compound; symmetry; theory; result
Fe₂Pt₃Co₂; C2/m; MACE-MPA-0 (machine-learned potential); "Hill-averaged shear modulus G_H 81.03 GPa; E_VRH 215.9 GPa; Poisson's ratio (Voigt–Reuss–Hill average) 0.332; longitudinal wave velocity of the polycrystalline aggregate 4.748 km s⁻¹; transverse acoustic velocity v_T in polycrystalline form 2.381 km s⁻¹; elastic Debye temperature θ_D 333.7 K"
ordered Ga₀.₆₂₅Al₀.₃₇₅Bi; Amm2; PET-OMAD-S (machine-learned potential); "Hill-averaged shear modulus G_H 18.18 GPa; E_VRH 47.41 GPa; Poisson's ratio (Voigt–Reuss–Hill average) 0.304; longitudinal wave velocity of the polycrystalline aggregate 3.070 km s⁻¹; transverse acoustic velocity v_T in polycrystalline form 1.629 km s⁻¹; elastic Debye temperature θ_D 171.0 K"
TiAg6Al; Pmm2; EAM (force field); "Hill-averaged shear modulus G_H 30.51 GPa; E_VRH 83.22 GPa; Poisson's ratio (Voigt–Reuss–Hill average) 0.364; longitudinal wave velocity of the polycrystalline aggregate 4.043 km s⁻¹; transverse acoustic velocity v_T in polycrystalline form 1.872 km s⁻¹; elastic Debye temperature θ_D 243.1 K"
Mg3Cd2ZnO6; P3m1; MACE-MPA-0+D3(BJ) (machine-learned potential); "Hill-averaged shear modulus G_H 25.79 GPa; E_VRH 71.74 GPa; elastic stiffness constant C11 149.2 GPa; elastic stiffness constant C12 86.14 GPa; elastic stiffness constant C13 86.57 GPa; elastic stiffness constant C33 168.1 GPa"